r²SCAN on r²SCAN+rVV10 geometries predicts that one He atom in glassy GeO$_2$ (remark: not checked against measurements; a learned potential made the glass) has an E(host + gas) − E(host) − E(free gas) at the most stable site (median of 5 cells) of 0.00 eV.